First-principles data

DFT (r2SCAN) run on LiHoSe2 (R-3m) finished: minimum Ho–Se interatomic distance = 2.84 Å, minimum Li–Se interatomic distance = 2.84 Å
DFT (r2SCAN) run on TiNiRhIn (F-43m) finished: minimum Ni–In interatomic distance = 2.68 Å, minimum Ti–Ni interatomic distance = 2.68 Å, minimum Ti–Rh interatomic distance = 2.68 Å
DFT (r2SCAN) run on hexagonal YbGa2 (P6/mmm, #191) finished: Ga–Ga nearest-neighbor distance = 2.50 Å, minimum Yb–Ga interatomic distance = 3.13 Å
DFT (r2SCAN) run on Ca2Zn3Ge (Fmmm) finished: minimum Zn–Ge interatomic distance = 2.54 Å, Zn–Zn nearest-neighbor distance = 2.54 Å, minimum Ca–Zn interatomic distance = 3.13 Å
DFT (r2SCAN) run on orthorhombic Cu4Au3In (Pmma, #51) finished: minimum Cu–Au interatomic distance = 2.65 Å, minimum Cu–In interatomic distance = 2.74 Å
DFT (r2SCAN) run on orthorhombic PbPa2MoO8 (Cmmm, #65) finished: minimum Mo–O interatomic distance = 2.01 Å, minimum Pa–O interatomic distance = 2.15 Å, minimum Pb–O interatomic distance = 2.37 Å
DFT (r2SCAN) run on tetragonal BiCuMg30O32 (P4/mmm, #123) finished: minimum Mg–O interatomic distance = 1.98 Å, minimum Cu–O interatomic distance = 2.22 Å, minimum Bi–O interatomic distance = 2.26 Å
r2SCAN+rVV10 run on monoclinic CsLiSrCl4 (P21/m, #11) finished: minimum Li–Cl interatomic distance = 2.28 Å, minimum Sr–Cl interatomic distance = 2.88 Å, minimum Cs–Cl interatomic distance = 3.34 Å
r2SCAN+U run on Rb2NaPuBr5 (Cmc21) finished: minimum Na–Br interatomic distance = 2.75 Å, minimum Pu–Br interatomic distance = 3.02 Å, minimum Rb–Br interatomic distance = 3.37 Å
DFT (r2SCAN) run on cubic Tl2CeNpO6 (Fm-3m, #225) finished: minimum Np–O interatomic distance = 2.07 Å, minimum Ce–O interatomic distance = 2.26 Å, minimum Tl–O interatomic distance = 3.06 Å
r2SCAN+rVV10 run on monoclinic Na3LaSc2Te6 (C2/m, #12) finished: minimum Sc–Te interatomic distance = 2.96 Å, minimum Na–Te interatomic distance = 3.09 Å, minimum La–Te interatomic distance = 3.18 Å
DFT (r2SCAN) run on Nb3TeS (P21/m) finished: minimum Nb–S interatomic distance = 2.48 Å, minimum Nb–Te interatomic distance = 2.82 Å
DFT (r2SCAN) run on orthorhombic YNi12B6 (Cmc21, #36) finished: minimum Ni–B interatomic distance = 1.97 Å, minimum Y–B interatomic distance = 2.96 Å
DFT (r2SCAN) run on rhombohedral Ca3Pt2 (R-3, #148) finished: minimum Ca–Pt interatomic distance = 2.88 Å
r2SCAN+rVV10 run on trigonal Cs2ThBr6 (P-3m1, #164) finished: minimum Th–Br interatomic distance = 2.83 Å, minimum Cs–Br interatomic distance = 3.82 Å
DFT (r2SCAN) run on orthorhombic Li3GaP2 (Ibam, #72) finished: minimum Ga–P interatomic distance = 2.41 Å, minimum Li–P interatomic distance = 2.51 Å
r2SCAN+rVV10 run on SrBr3 (Pmmn) finished: Br–Br nearest-neighbor distance = 2.85 Å, minimum Sr–Br interatomic distance = 3.12 Å
r2SCAN+U run on monoclinic FePO4 (ferric orthophosphate) (P21/c, #14) finished: minimum P–O interatomic distance = 1.53 Å, minimum Fe–O interatomic distance = 1.86 Å
DFT (r2SCAN) run on Y2PdAu (P4/mmm) finished: minimum Y–Pd interatomic distance = 3.05 Å, minimum Y–Au interatomic distance = 3.09 Å
DFT (r2SCAN) run on tetragonal Ru4Zn3 (I4/mmm, #139) finished: Ru–Ru nearest-neighbor distance = 2.57 Å, minimum Ru–Zn interatomic distance = 2.64 Å
r2SCAN+rVV10 run on triclinic C14H8CuF4O5 (P-1, #2) finished: minimum H–O interatomic distance = 0.97 Å, minimum H–C interatomic distance = 1.08 Å, minimum C–O interatomic distance = 1.25 Å, minimum C–F interatomic distance = 1.34 Å, C–C nearest-neighbor distance = 1.38 Å, minimum Cu–O interatomic distance = 1.96 Å
r2SCAN+U+rVV10 run on rhombohedral KTl2CrBr6 (R-3, #148) finished: minimum Cr–Br interatomic distance = 2.52 Å, minimum K–Br interatomic distance = 3.16 Å, minimum Tl–Br interatomic distance = 3.34 Å
r2SCAN+rVV10 run on monoclinic Ba2CaSnS4 (P2/m, #10) finished: minimum Ca–S interatomic distance = 2.92 Å, minimum Sn–S interatomic distance = 2.97 Å, minimum Ba–S interatomic distance = 3.11 Å
DFT (r2SCAN) run on monoclinic NdMoReO8 (P21/c, #14) finished: minimum Re–O interatomic distance = 1.72 Å, minimum Mo–O interatomic distance = 1.76 Å, minimum Nd–O interatomic distance = 2.35 Å